CH3 on the (110) surface of molybdenum precovered with 6.2 iodine atoms per nm², 1.12 nm² surface supercell; rev-vdW-DF2; q_Bader(ads) -0.50 e; adsorbate-induced work function change -0.05 eV; wavenumber of the stiffest harmonic adsorbate mode 2862 cm⁻¹
Al(CH3)3 adsorbed on Ru(10-15) precovered with 5.9 Al per nm², 1.35 nm² cell; rev-vdW-DF2 (remark: an adsorbed state may be short-lived; it may split as it lands); q_Bader(ads) -0.01 e; adsorbate-induced work function change -0.32 eV; wavenumber of the stiffest harmonic adsorbate mode 3011 cm⁻¹
SiH4 adsorbed on Si-terminated Mo3Si(110) precovered with 3.0 CO per nm², 1.35 nm² cell; rev-vdW-DF2; q_Bader(ads) -0.31 e; adsorbate-induced work function change -0.06 eV; wavenumber of the stiffest harmonic adsorbate mode 2100 cm⁻¹
RuCp2 adsorbed on Al-terminated RuAl(100) precovered with 3.1 CH3CH(CH2)CH3 per nm², 1.61 nm² surface supercell; rev-vdW-DF2; q_Bader(ads) -0.05 e; adsorbate-induced work function change -0.24 eV; wavenumber of the stiffest harmonic adsorbate mode 3159 cm⁻¹
SiH2Cl on the Co/Si-terminated (100) surface of CoSi at an initial CO coverage of 3.4 nm⁻², 1.17 nm² surface supercell; rev-vdW-DF2; q_Bader(ads) 0.00 e; adsorbate-induced work function change -0.09 eV; wavenumber of the stiffest harmonic adsorbate mode 2146 cm⁻¹
BH3 adsorbed on Rh(211) precovered with 10.3 B per nm², 1.07 nm² cell; rev-vdW-DF2; q_Bader(ads) -0.13 e; adsorbate-induced work function change -0.14 eV; wavenumber of the stiffest harmonic adsorbate mode 2012 cm⁻¹